{"compound": "interstitial phosphorus just below the ruthenium (10-11) surface", "system": "most stable subsurface site at depths of 2.15 to 4.3 Å, 1.5 P per nm²", "method": "rev-vdW-DF2", "remark": "metastable, as a structure with a displaced host atom lies over 1 eV lower", "maximum displacement of the host atoms [Å]": 0.37, "E_strain(host) [eV]": 3.01}
{"compound": "α-Ge", "system": "substitutional antimony atom paired with a substitutional silicon atom, trigonal C_3v center with net charge +1, cell parameters taken from experiment", "method": "HSE06", "average Si–Ge bond length (3 bonds of the defect Si, 64-site supercell, single k-point) [Å]": 2.400}